{"formula": "GaTh2As", "sg": "P4/mmm, No. 123", "case": "(110) surface", "xc": "RPBE", "RPBE adsorption energy of N [eV]": -1.00}
{"formula": "Pt5ZrP", "sg": "P4/mmm, No. 123", "xc": "r2SCAN", "cell volume per atom [Å3/atom]": 15.9}
{"formula": "LaSrSbTe", "sg": "P4/mmm, No. 123", "xc": "r2SCAN+rVV10", "magnetic moment [Bohr magnetons per atom]": 0.00}
{"formula": "Ca2BaTe3", "sg": "I4/mmm, No. 139", "xc": "r2SCAN+rVV10", "magnetic moment [Bohr magnetons per atom]": 0.00}